DFT results

Crystal, Space group, System, Method, Remark, Result
Cs2PdI2Cl4, I4/mmm, "(100) surface, 8.0 Å film", HSE, -, surface formation energy 0.08 J/m^2
BaSr₄Ca₈, #12, -, MACE-MPA-0 (machine-learned potential), -, ΔH_f 0.02 eV per atom
Ti₃FePd₁₂, #187, "Fe_Ti× (site 2 of 2), 48-atom supercell, referenced to the pure elements", r²SCAN, -, ΔE_f 2.25 eV
Nb3Au2, I4/mmm, "(110) surface, 4.8 Å film", r²SCAN, -, density of states within about 0.2 eV of the Fermi energy 0.761 states/eV per atom
HfVS₂Se₂, #6, "atomically thin sheet, thickness of 2 layers", HSE06+D3(BJ), "doubtful: the cells may be in different spin or electronic states, so their differences needn't come from the stated change", total magnetic moment per atom 0.18 Bohr magnetons per atom
orthorhombic SrSnO3, Pnma, "Cr substituting for Sn, 1 in 8", vdW-DF-cx, -, total spin magnetic moment of the cell 2 μB; maximum local spin moment 1.828 μB
Ba4SbTe2Cl, I4/mmm, "(100) surface, 10.3 Å film", GGA-PBEsol, -, E_vac − E_VBM 3.18 eV
MgZn2S2Se, Imm2, "(100) surface, 11.7 Å film", r²SCAN, -, surface formation energy 0.50 J/m^2